| crystal | space group | system | method | remark | result |
|---|---|---|---|---|---|
| quartz (O2Si) | P3221 | B-Cu pair (B_Si–Cu_i), total magnetization (μB): 0 for q = 0, 1 for q = -1 | hybrid DFT (HSE06) | one charge is never the lowest (negative U); such energies were too low in their lab check | vertical optical transition energy for electron ionization at q = -1 3.64 eV; vertical emission energy for radiative hole capture at charge state -1 4.18 eV |
| 0.5 ML O(3-fold hollow)/Mo(110)-(2×1) | - | C atom (in C4H10N; bonded to 3 H and C; C-C 1.52 Å) of reacted Hf(NEt2)4 (split into C12H30HfN3 (on O) and C4H10N (on Mo)), areal coverage of 0.55 per square nanometer | r2SCAN ΔSCF on r2SCAN+rVV10 geometries | its lab check passed, but had no case like this; other products may be lower | C 1s core-level binding energy relative to E_F (calibrated against one experimental peak) 284.58 eV |
| c-In2O3 | - | Al-Zn pair (Al_In–Zn_In), net charge -1, on 6-fold In (In–O distance 2.18 Å) and 6-fold In (In–O distances 2.13 to 2.23 Å) sites | DFT (r2SCAN) | such values missed their lab check | initial-state O 1s BE shift vs. pristine bulk (one atom, 1.3 Å from defect center) -0.92 eV; initial-state O 1s BE shift vs. pristine bulk (one atom, 1.4 Å from defect center) -1.00 eV; initial-state O 1s BE shift vs. pristine bulk (one atom, 2.5 Å from defect center) -0.58 eV; initial-state O 1s core-level binding-energy shift relative to the perfect crystal, averaged over 2 atoms 2.7 Å from the defect center -0.54 eV; initial-state O 1s BE shift vs. pristine bulk (one atom, 2.8 Å from defect center) -0.55 eV; initial-state O 1s BE shift vs. pristine bulk (one atom, 3.1 Å from defect center) -0.59 eV |
| Al2Au | Fm-3m | vacancy-mediated Os diffusion, substituting for Al, as a complex with a vacant Al site | DFT (r2SCAN) | not checked against measurements; activation energies built on it missed their lab check | migration energy for three-dimensional diffusion 2.79 eV; highest transition-state energy among the impurity hops, referenced to the ground-state impurity–vacancy complex 2.79 eV |